Simulation summary

Crystal & System & Theory & Remark & Phonon frequency (below which 50% of the heat is carried) [THz] & Phonon mean free path (below which 50% of the heat is carried) [nm] \\
\hline
4H-SiC & La_C defect, polytype 4H, h site of the C sublattice, charge q = -1, relaxed geometry with off-site La, free-carrier scattering omitted, defect density 1e20/cm³, temperature 300 K, relaxation-time approx. & HSE06 (partly with r²SCAN force constants) + T-matrix and Boltzmann transport & the same calculation in r2SCAN missed its lab check on dopants that give free carriers; the defect's scattering is probably a little low; from a small supercell, whose images affect the defect strongly & 2.1 & 890 \\